## amorphous In-Zn oxide (In:Zn = 1:2), Zn atom (bonded to 4 O; 3.76 Å from the defect) at an O vacancy with one H 2.9 Å away (charge -1; as H on metal; the missing O was bonded to 4 Zn; the metals nearest to the vacant site are Zn at 1.5 Å, Zn at 1.6 Å, Zn at 1.8 Å, Zn at 2.3 Å and Zn at 3.2 Å)
DFT-r2SCAN results
remark: such values missed their lab check; a learned potential made the glass; it may ionize in a larger cell; metals trap two of the electrons, and in HSE06 such forms are almost never as stable as charge +1
zinc-67 quadrupolar coupling C_Q: 13.2 MHz
η_Q: 0.48

## amorphous multicomponent oxide with In, Ga and Zn cations in a mole ratio of 1:3:6, Zn atom (bonded to 3 O; to 4 O without the defect; 1.81 Å from the defect) at an O vacancy with one H 2.9 Å away (charge -1; as H on metal; the missing O was bonded to 1 Ga and 2 Zn; the metals nearest to the vacant site are Ga at 1.5 Å, Zn at 1.7 Å, Zn at 1.8 Å, Zn at 2.7 Å and Ga at 3.3 Å)
HSE06 on r2SCAN geometries results
remark: such values missed their lab check; a learned potential made the glass; metals trap two of the electrons, and in HSE06 such forms are almost never as stable as charge +1
zinc-67 quadrupolar coupling C_Q: -35.4 MHz

## non-crystalline In-Zn oxide of metal composition In:Zn = 1:5, Zn atom (bonded to 4 O; 3.85 Å from the defect) at an O vacancy holding one H (charge +1; as H on metal; the missing O was bonded to 2 In and 2 Zn; nearest metals Zn at 2.0 Å, Zn at 2.0 Å, In at 2.2 Å, In at 2.9 Å and Zn at 3.2 Å)
DFT-r2SCAN results
remark: such values missed their lab check; a learned potential made the glass
zinc-67 quadrupolar coupling C_Q: 15.5 MHz
η_Q: 0.75

## non-crystalline Ga-Zn oxide of metal composition Ga:Zn = 1:5, Zn atom (bonded to 4 O; 2.37 Å from the defect) at an O vacancy holding two H (charge +2; as one H on metal and a hydroxyl; the missing O was bonded to 2 Ga and 1 Zn; nearest metals Ga at 1.7 Å, Zn at 2.0 Å, Ga at 2.9 Å, Zn at 3.0 Å and Ga at 3.3 Å)
DFT-r2SCAN results
remark: such values missed their lab check; a learned potential made the glass
zinc-67 quadrupolar coupling C_Q: -27.3 MHz
η_Q: 0.40

## non-crystalline Ga-Zn oxide of metal composition Ga:Zn = 1:2, Zn atom (neighbours O at 1.99, 2.02 and 2.04 Å; H at 1.58 Å; nearest metal Zn at 2.80 Å; 1.58 Å from the defect) at interstitial H (charge -1; as H on metal; nearest metals Zn at 1.6 Å, Zn at 1.8 Å, Ga at 3.2 Å, Ga at 3.4 Å and Zn at 3.5 Å)
LAK on r2SCAN geometries results
remark: such values missed their lab check; a learned potential made the glass; usually not the lowest form at this charge; includes a lasting rearrangement of the glass
zinc-67 quadrupolar coupling C_Q: 29.6 MHz
η_Q: 0.65

## amorphous multicomponent oxide with In, Ga and Zn cations in a mole ratio of 2:1:1, Zn atom (bonded to 4 O at 1.93 to 2.02 Å), non-defective cell, melt-quench realization 8
DFT-r2SCAN results
remark: such values missed their lab check; a learned potential made the glass
zinc-67 quadrupolar coupling C_Q: 17.9 MHz
η_Q: 0.81

## non-crystalline Ga-Zn oxide of metal composition Ga:Zn = 2:1, Zn atom (bonded to 4 O; 3.73 Å from the defect) at interstitial H (charge -1; as H on metal; nearest metals Ga at 1.6 Å, Ga at 2.7 Å, Zn at 2.8 Å, Zn at 3.0 Å and Ga at 3.0 Å)
LAK on r2SCAN geometries results
remark: such values missed their lab check; a learned potential made the glass; usually not the lowest form at this charge; includes a lasting rearrangement of the glass
zinc-67 quadrupolar coupling C_Q: 23.6 MHz

## non-crystalline In-Zn oxide of metal composition In:Zn = 2:1, Zn atom (bonded to 4 O at 1.93 to 1.99 Å), non-defective cell, melt-quench realization 8
DFT-r2SCAN results
remark: such values missed their lab check; a learned potential made the glass
zinc-67 quadrupolar coupling C_Q: -14.9 MHz
η_Q: 0.89

## amorphous Ga-Zn oxide (Ga:Zn = 1:1), Zn atom (with a share of the trapped electrons; neighbours O at 1.92, 2.04 and 2.14 Å; nearest metal Ga at 2.35 Å; 2.36 Å from the defect) at an O vacancy holding one H (charge -1; as H on metal; the missing O was bonded to 2 Ga and 1 Zn; nearest metals Ga at 1.8 Å, Ga at 1.8 Å, Zn at 2.4 Å, Zn at 3.0 Å and Zn at 3.3 Å)
HSE06 on r2SCAN geometries results
remark: such values missed their lab check; a learned potential made the glass; metals trap two of the electrons
zinc-67 quadrupolar coupling C_Q: -22.6 MHz
η_Q: 0.75

## amorphous In-Ga-Zn oxide (In:Ga:Zn = 2:1:3), Zn atom (bonded to 4 O at 1.92 to 2.10 Å), defect-free, quenched sample 3
HSE06 on r2SCAN geometries results
remark: such values missed their lab check; a learned potential made the glass
zinc-67 quadrupolar coupling C_Q: -25.7 MHz